Compound  Symmetry  System  Method  Theoretical Eg (direct) [eV]
Zn3PbSSe3  Cm, monoclinic  on the lattice of HgZn3SSe3  r²SCAN50+SOC  4.194